Computed values

1. K2TcBr6 in Fm-3m: r2SCAN+rVV10 electron density of states mass 2.5 m_e, effective density of conduction states at 300 K 9.9e+19 per cm³, distance to the next conduction band of its spin 0.16 eV, hole mass 1.7 m_e, hole density of states mass 4.1 m_e, effective density of valence states at 300 K 2.1e+20 per cm³
2. Bi3GaBa3 in Cmce, #64: r2SCAN+rVV10 mean Bader charge (Ba) 1.29 e, mean Bader charge (Ga) 0.05 e, mean Bader charge (Bi) -1.30 e
3. In6Mg5Sr in Cmmm, #65: r²SCAN plasma frequency 6.24 eV, rms Fermi velocity 9.66 ×10⁵ m/s, resistivity times mean free path 12.9 ×10⁻¹⁶ Ω m², lowest plasma frequency 5.91 eV, highest plasma frequency 6.51 eV, resistivity times mean free path along best axis 12.1 ×10⁻¹⁶ Ω m²
4. Zn4Au3AgLa2 in P-4m2, #115: r²SCAN reflectance (450 nm) 52 %, reflectance (550 nm) 65 %, reflectance (633 nm) 65 %, reflectance (650 nm) 66 %
5. MnMg2BaSe4 in Cmcm, #63: r2SCAN+rVV10 distance to the next valence band of its spin 0.14 eV
6. NpTlRbBr6 in P-31c, #163: r2SCAN+U magnetisation 0.094 T
7. Pd2GdGe in Pnma, #62: r²SCAN plasma frequency 2.37 eV, rms Fermi velocity 3.15 ×10⁵ m/s, resistivity times mean free path 30.4 ×10⁻¹⁶ Ω m², lowest plasma frequency 1.81 eV, highest plasma frequency 2.79 eV, resistivity times mean free path along best axis 22.5 ×10⁻¹⁶ Ω m²
8. Al9Ir3Mg2 in Cmcm, #63: r²SCAN colour CIELAB (L*) 76, colour CIELAB (a*) 1, colour CIELAB (b*) 6, colour CIELAB (C*) 6